First-principles data

tetragonal tin monophosphide was studied in PET-OMAD-S (machine-learned potential), where its elastic stiffness constant C$_{44}$ equals 26.60 GPa, its isotropic Poisson ratio (VRH) equals 0.258, its isotropic aggregate V$_P$ equals 4.204 km s⁻¹, its transverse wave speed c$_T$ in a polycrystalline solid equals 2.401 km s⁻¹ and its Debye temperature Θ$_D$ from the average sound velocity equals 285.1 K.
Ir3Zn in P4/mmm was studied in SevenNet-l3i5 (machine-learned potential), where its elastic stiffness constant C$_{44}$ equals 78.64 GPa, its isotropic Poisson ratio (VRH) equals 0.342, its isotropic aggregate V$_P$ equals 3.882 km s⁻¹, its transverse wave speed c$_T$ in a polycrystalline solid equals 1.903 km s⁻¹ and its Debye temperature Θ$_D$ from the average sound velocity equals 260.7 K.
Within rVV10, SnMo3S5Te3 in P3m1 is found to have an elastic stiffness constant C$_{44}$ of 8.30 GPa and an isotropic Poisson ratio (VRH) of 0.276.
Within PET-OMat-S (machine-learned potential), Y3PtZn3Si2 in P-62m is found to have an elastic stiffness constant C$_{44}$ of 69.64 GPa, an isotropic Poisson ratio (VRH) of 0.249, an isotropic aggregate V$_P$ of 4.855 km s⁻¹, a transverse wave speed c$_T$ in a polycrystalline solid of 2.807 km s⁻¹ and a Debye temperature Θ$_D$ from the average sound velocity of 345.1 K.
Co4Ti3Al in Im-3m was studied in DFT (PBEsol), where its elastic stiffness constant C$_{44}$ equals 87.65 GPa, its largest single-site spin moment (m$_{max}$) equals 0.559 μB, its isotropic Poisson ratio (VRH) equals 0.324, its isotropic aggregate V$_P$ equals 6.435 km s⁻¹, its transverse wave speed c$_T$ in a polycrystalline solid equals 3.283 km s⁻¹ and its Debye temperature Θ$_D$ from the average sound velocity equals 473.9 K.
Within MACE-MPA-0 (machine-learned potential), trigonal CaBiPO$_6$ in P312 is found to have an elastic stiffness constant C$_{44}$ of 39.16 GPa, an isotropic Poisson ratio (VRH) of 0.293, an isotropic aggregate V$_P$ of 5.636 km s⁻¹, a transverse wave speed c$_T$ in a polycrystalline solid of 3.048 km s⁻¹ and a Debye temperature Θ$_D$ from the average sound velocity of 433.4 K.
Cd6HgSe3Te4 in R3m was studied in Stillinger-Weber (force field), where its elastic stiffness constant C$_{44}$ equals 20.42 GPa, its isotropic Poisson ratio (VRH) equals 0.293, its isotropic aggregate V$_P$ equals 3.523 km s⁻¹, its transverse wave speed c$_T$ in a polycrystalline solid equals 1.906 km s⁻¹ and its Debye temperature Θ$_D$ from the average sound velocity equals 201.2 K.
Within PET-MAD-S 1.6 (machine-learned potential), trigonal InGa$_4$AlN$_6$ in P3m1 is found to have an elastic stiffness constant C$_{44}$ of 79.86 GPa, an isotropic Poisson ratio (VRH) of 0.273, an estimated Vickers hardness (empirical correlation) of 14.74 GPa, an isotropic aggregate V$_P$ of 7.290 km s⁻¹, a transverse wave speed c$_T$ in a polycrystalline solid of 4.074 km s⁻¹ and a Debye temperature Θ$_D$ from the average sound velocity of 591.9 K.
Within PET-OMat-S (machine-learned potential), tetragonal Zr$_5$Co in P4/mmm is found to have an elastic stiffness constant C$_{44}$ of 31.77 GPa, an isotropic Poisson ratio (VRH) of 0.358, an isotropic aggregate V$_P$ of 4.426 km s⁻¹, a transverse wave speed c$_T$ in a polycrystalline solid of 2.083 km s⁻¹ and a Debye temperature Θ$_D$ from the average sound velocity of 253.8 K.
trigonal B$_2$NP in P3m1 was studied in PET-OMAD-S (machine-learned potential), where its elastic stiffness constant C$_{44}$ equals 157.3 GPa, its isotropic Poisson ratio (VRH) equals 0.198, its estimated Vickers hardness (empirical correlation) equals 24.38 GPa, its isotropic aggregate V$_P$ equals 11.60 km s⁻¹, its transverse wave speed c$_T$ in a polycrystalline solid equals 7.118 km s⁻¹ and its Debye temperature Θ$_D$ from the average sound velocity equals 1138 K.
tetragonal La$_3$Zn$_2$Ga in P4/mmm was studied in PET-OMat-S (machine-learned potential), where its elastic stiffness constant C$_{44}$ equals 32.13 GPa, its isotropic Poisson ratio (VRH) equals 0.289, its isotropic aggregate V$_P$ equals 3.454 km s⁻¹, its transverse wave speed c$_T$ in a polycrystalline solid equals 1.881 km s⁻¹ and its Debye temperature Θ$_D$ from the average sound velocity equals 208.9 K.
Within MACE-MPA-0 (machine-learned potential), rhombohedral Cs$_2$AgCl in R3m is found to have an elastic stiffness constant C$_{44}$ of 5.03 GPa, an isotropic Poisson ratio (VRH) of 0.309, an isotropic aggregate V$_P$ of 1.927 km s⁻¹, a transverse wave speed c$_T$ in a polycrystalline solid of 1.013 km s⁻¹ and a Debye temperature Θ$_D$ from the average sound velocity of 91.55 K.
Within MACE-MPA-0 (machine-learned potential), ZrMoNbN3 in P3m1 is found to have an elastic stiffness constant C$_{44}$ of 98.46 GPa, an isotropic Poisson ratio (VRH) of 0.376, an isotropic aggregate V$_P$ of 6.508 km s⁻¹, a transverse wave speed c$_T$ in a polycrystalline solid of 2.903 km s⁻¹ and a Debye temperature Θ$_D$ from the average sound velocity of 433.0 K.
Within MACE-MPA-0 (machine-learned potential), tetragonal Zr$_4$CdGa in I422 is found to have an elastic stiffness constant C$_{44}$ of 45.55 GPa, an isotropic Poisson ratio (VRH) of 0.360, an isotropic aggregate V$_P$ of 4.251 km s⁻¹, a transverse wave speed c$_T$ in a polycrystalline solid of 1.988 km s⁻¹ and a Debye temperature Θ$_D$ from the average sound velocity of 238.4 K.
tetragonal Ru$_3$HgSiGe in I4/mmm was studied in PET-OMat-S (machine-learned potential), where its elastic stiffness constant C$_{44}$ equals 47.40 GPa, its isotropic Poisson ratio (VRH) equals 0.337, its isotropic aggregate V$_P$ equals 4.865 km s⁻¹, its transverse wave speed c$_T$ in a polycrystalline solid equals 2.414 km s⁻¹ and its Debye temperature Θ$_D$ from the average sound velocity equals 329.3 K.
cubic Mg$_2$LaAg in F-43m was studied in DFT (PBEsol), where its elastic stiffness constant C$_{44}$ equals 26.68 GPa, its isotropic Poisson ratio (VRH) equals 0.317, its isotropic aggregate V$_P$ equals 3.910 km s⁻¹, its transverse wave speed c$_T$ in a polycrystalline solid equals 2.022 km s⁻¹ and its Debye temperature Θ$_D$ from the average sound velocity equals 234.9 K.